First-principles data

Calculations on an F atom (bonded to Ti, and to Al of the surface) of intact adsorbed TiF4 on Al2O3 (amorphous, 7.2 surface OH per nm²) (surface coverage 0.90 nm⁻²) with r2SCAN+rVV10 (remark: one small patch, and a learned potential made the glass; the surface is metastable, as it has a lower form; partly dissociated, with a bond stretched by over 18%; a bond of the surface opens) yield a r(F-Ti) of 2.09 angstrom, a F–Al bond length to the surface of 1.79 angstrom and a vertical distance above the highest heavy atom of the adsorbate-free surface of -0.2 angstrom.
Calculations on an F atom (bonded to Ti of the surface; one of 3 alike) of reacted NF3 (split into N (on N and Ti) and 3 × F (on Ti)) on bare TiN(100) surface (surface coverage 0.86 nm⁻²) with r2SCAN+rVV10 (remark: other products may be lower) yield a F–Ti bond length to the surface of 1.80 angstrom and a vertical distance above the highest heavy atom of the adsorbate-free surface of 1.9 angstrom.